Computed values

- Cl₂CsIn in #166, same cell size and shape as CsInBr₂: HSE06 theoretical band-gap energy 3.87 eV